Calculated properties

Crystal, Space group, System, Method, "Nearest-neighbour Sc–N distance, charge state 0 [Å]", off-centre displacement of the Sc atom at charge 0 [Å]
GaAl7N8, "Cm, no. 8", "Sc-on-Al substitution (Sc_Al), ordered compound, not a random alloy, Wyckoff site 2a, 4 × N at d_avg = 1.90 Å", HSE06, 2.03, 0.05